First-principles data

Task: estimate the r²SCAN + transition-state theory with a kT/h prefactor result for a Si dangling bond (three C back bonds) near the interface of SiO₂ with the polar faces of 4H-SiC (0.8 Å into the 4H-SiC from interface 1, the Si face, (0001), of 4H-SiC against SiO2, total charge 0, reaction: Si-H + HCl → Si-Cl + H2) (remark: one path at one site in one model; not checked against measurements).
Answer: lg(kf/s⁻¹), ZPE-corrected, at 125 °C -4.5, lg(kf/s⁻¹), ZPE-corrected, at 400 °C 2.9, log10(k_reverse [s⁻¹]) at 125 °C, incl. ZPE -3.2 and log10(k_reverse [s⁻¹]) at 400 °C, incl. ZPE 3.6

Task: estimate the r²SCAN+rVV10 + transition-state theory with a kT/h prefactor result for a Si dangling bond (backed by two O and one Si) near the interface of SiO2 on Si(110) (1.4 Å into the amorphous SiO2 from interface 1, total charge 0, reaction: Si-H + HF → Si-F + H2) (remark: one path at one site in one model; not checked against measurements).
Answer: lg(kf/s⁻¹), ZPE-corrected, at 125 °C -3.7 and lg(kf/s⁻¹), ZPE-corrected, at 400 °C 3.3

Q: What does r²SCAN + transition-state theory with a kT/h prefactor give for an N dangling bond (backed by three Ga) near the interface of Si₃N₄ on the polar faces of GaN (0.9 Å into the GaN from interface 2, the N face, (000-1), of GaN against Si3N4, total charge 0, reaction: N-H + H′2 → N-H′ + HH′) (remark: one path at one site in one model; not checked against measurements)?
A: The lg(kf/s⁻¹), ZPE-corrected, at 125 °C is -13.0, the lg(kf/s⁻¹), ZPE-corrected, at 400 °C is -2.2, the log10(k_reverse [s⁻¹]) at 125 °C, incl. ZPE is -3.6 and the log10(k_reverse [s⁻¹]) at 400 °C, incl. ZPE is 3.4.

Q: What does r²SCAN + transition-state theory with a kT/h prefactor give for a regular Zn–O bond near the a-SiO₂/a-InGaZnO₄ interface (model 2) (0.1 Å into the amorphous SiO2 from interface 1, total charge 0, reaction: Zn-O + H2 → Zn-H + H-O) (remark: one path at one site in one model; may include a change elsewhere in the stack; not checked against measurements)?
A: The lg(kf/s⁻¹), ZPE-corrected, at 125 °C is -5.5, the lg(kf/s⁻¹), ZPE-corrected, at 400 °C is 2.3, the log10(k_reverse [s⁻¹]) at 125 °C, incl. ZPE is -1.7 and the log10(k_reverse [s⁻¹]) at 400 °C, incl. ZPE is 4.5.

Q: What does RPBE + transition-state theory with a kT/h prefactor give for an O vacancy near the interface of HfO2/SiO2 on Si0.75Ge0.25(001) strained to Si (0.3 Å into the Si0.75Ge0.25 from interface 1, the upper (001) face of Si0.75Ge0.25 against SiO2, total charge 0, reaction: Si-Si + HF → Si-F + H-Si) (remark: one path at one site in one model; not checked against measurements)?
A: The lg(kf/s⁻¹), ZPE-corrected, at 125 °C is 1.5, the lg(kf/s⁻¹), ZPE-corrected, at 400 °C is 6.4, the log10(k_reverse [s⁻¹]) at 125 °C, incl. ZPE is -6.2 and the log10(k_reverse [s⁻¹]) at 400 °C, incl. ZPE is 1.9.

Q: What does HSE06 + transition-state theory with a kT/h prefactor give for an O vacancy near the interface of HfO2/SiO2 on Si(001) (0.7 Å into the amorphous SiO2 from interface 1, the upper (001) face of Si against SiO2, total charge 0, reaction: Si-Si + HF → Si-F + H-Si) (remark: one path at one site in one model; an end point may not be fully relaxed; the path dips below its start; the reactants have a lower arrangement; not checked against measurements)?
A: The lg(kf/s⁻¹), ZPE-corrected, at 125 °C is 0.2 and the lg(kf/s⁻¹), ZPE-corrected, at 400 °C is 5.7.

Q: What does r²SCAN+rVV10 + transition-state theory with a kT/h prefactor give for a Ge3≡Ge• dangling bond near the GeO₂/Ge(001) interface (0.9 Å into the Ge from interface 1, total charge 0, reaction: Ge-H + H′2 → Ge-H′ + HH′) (remark: one path at one site in one model; not checked against measurements)?
A: The lg(kf/s⁻¹), ZPE-corrected, at 125 °C is -22.4, the lg(kf/s⁻¹), ZPE-corrected, at 400 °C is -7.8, the log10(k_reverse [s⁻¹]) at 125 °C, incl. ZPE is -23.1 and the log10(k_reverse [s⁻¹]) at 400 °C, incl. ZPE is -8.2.

Q: What does LC-ωPBE + transition-state theory with a kT/h prefactor give for an N dangling bond (backed by three Ga) near the interface of SiO₂ on the polar faces of GaN (1.0 Å into the GaN from interface 2, the N face, (000-1), of GaN against SiO2, total charge 0, reaction: N• + H2 → N-H + H) (remark: one path at one site in one model; the reactants have a lower arrangement; not checked against measurements)?
A: The lg(kf/s⁻¹), ZPE-corrected, at 125 °C is 7.7 and the lg(kf/s⁻¹), ZPE-corrected, at 400 °C is 10.1.

Q: What does HISS + transition-state theory with a kT/h prefactor give for an O vacancy near the interface of amorphous HfO2 on amorphous In2O3 (0.0 Å into the amorphous HfO2 from interface 1, total charge +1, reaction: H in the O vacancy → the vacancy + H on a nearby anion) (remark: one path at one site in one model; an end point may not be fully relaxed; may include a change elsewhere in the stack; more than one step, with one saddle converged; not checked against measurements)?
A: The lg(kf/s⁻¹), ZPE-corrected, at 125 °C is -16.3 and the lg(kf/s⁻¹), ZPE-corrected, at 400 °C is -4.2.

Q: What does r²SCAN+rVV10 + transition-state theory with a kT/h prefactor give for near-interface regular Ga–O bond, a-HfO₂ on a-InGaZnO₄ (1.4 Å into the amorphous InGaZnO4 from interface 2, total charge 0, reaction: among the atoms of Ga-O + H2, a step that breaks Ga-O and H-H and forms Ga-O, In-H, Zn-O and O-H) (remark: one path at one site in one model; a more direct path may be much lower; not checked against measurements)?
A: The lg(kf/s⁻¹), ZPE-corrected, at 125 °C is 2.6, the lg(kf/s⁻¹), ZPE-corrected, at 400 °C is 7.0, the log10(k_reverse [s⁻¹]) at 125 °C, incl. ZPE is 1.7 and the log10(k_reverse [s⁻¹]) at 400 °C, incl. ZPE is 6.5.

Task: estimate the r²SCAN + transition-state theory with a kT/h prefactor result for O vacancy near the amorphous Al₂O₃/amorphous InGa₃Zn₂O₈ interface (0.3 Å into the amorphous InGa3Zn2O8 from interface 1, total charge 0, reaction: the O vacancy + H2 → 2 H on its cations) (remark: one path at one site in one model; not checked against measurements).
Answer: lg(kf/s⁻¹), ZPE-corrected, at 125 °C -3.8 and lg(kf/s⁻¹), ZPE-corrected, at 400 °C 3.3

Task: estimate the RPBE + transition-state theory with a kT/h prefactor result for a Si dangling bond (backed by two Si and one O) near the interface of HfO2 on Si(001) (0.6 Å into the Si from interface 2, the lower (001) face of Si against HfO2, total charge 0, reaction: Si-H → H in one of that atom's back bonds) (remark: one path at one site in one model; the same calculation in HSE06 missed its lab check).
Answer: lg(kf/s⁻¹), ZPE-corrected, at 125 °C -10.1 and lg(kf/s⁻¹), ZPE-corrected, at 400 °C -0.5

Task: estimate the r²SCAN + transition-state theory with a kT/h prefactor result for host-network oxygen near the interface of a-InGaZn₄O₇ covered by a-HfO₂ (1.8 Å into the amorphous HfO2 from interface 1, total charge +1, reaction: O-H → H on another O, sought towards the channel's middle) (remark: one path at one site in one model; not checked against measurements).
Answer: lg(kf/s⁻¹), ZPE-corrected, at 125 °C 8.8, lg(kf/s⁻¹), ZPE-corrected, at 400 °C 10.7, log10(k_reverse [s⁻¹]) at 125 °C, incl. ZPE 9.0 and log10(k_reverse [s⁻¹]) at 400 °C, incl. ZPE 10.8

Task: estimate the HISS + transition-state theory with a kT/h prefactor result for an N vacancy in the near-interface region of Si₃N₄ on polar-face Al₀.₂₅Ga₀.₇₅N (1.5 Å into the amorphous Si3N4 from interface 1, the metal face, (0001), of Al0.25Ga0.75N against Si3N4, total charge +2, reaction: H in the N vacancy → the vacancy + H on a nearby anion) (remark: one path at one site in one model; not checked against measurements).
Answer: lg(kf/s⁻¹), ZPE-corrected, at 125 °C -6.9, lg(kf/s⁻¹), ZPE-corrected, at 400 °C 1.4, log10(k_reverse [s⁻¹]) at 125 °C, incl. ZPE -17.7 and log10(k_reverse [s⁻¹]) at 400 °C, incl. ZPE -5.0

Task: estimate the HSE06 + transition-state theory with a kT/h prefactor result for a Si dangling bond (backed by three Si, a centre of the Pb family) near the interface of SiO₂ on strained Si₀.₇₅Ge₀.₂₅(110), lattice-matched in-plane to Si (0.9 Å into the Si0.75Ge0.25 from interface 1, total charge +1, reaction: Si-H + H in a bond of the channel → bare Si + H2) (remark: one path at one site in one model; this method missed its lab check).
Answer: lg(kf/s⁻¹), ZPE-corrected, at 125 °C 2.1, lg(kf/s⁻¹), ZPE-corrected, at 400 °C 6.7, log10(k_reverse [s⁻¹]) at 125 °C, incl. ZPE 5.8 and log10(k_reverse [s⁻¹]) at 400 °C, incl. ZPE 8.9

Task: estimate the RPBE + transition-state theory with a kT/h prefactor result for a Ge•(Si₂Ge) dangling bond near the relaxed Si₀.₂₅Ge₀.₇₅(001)/SiO₂ boundary (1.4 Å into the Si0.25Ge0.75 from interface 1, total charge 0, reaction: Ge• + H2O → Ge-OH + H) (remark: one path at one site in one model; the released atom ends up bonded, not free; not checked against measurements).
Answer: lg(kf/s⁻¹), ZPE-corrected, at 125 °C -1.4, lg(kf/s⁻¹), ZPE-corrected, at 400 °C 4.7, log10(k_reverse [s⁻¹]) at 125 °C, incl. ZPE 4.0 and log10(k_reverse [s⁻¹]) at 400 °C, incl. ZPE 7.9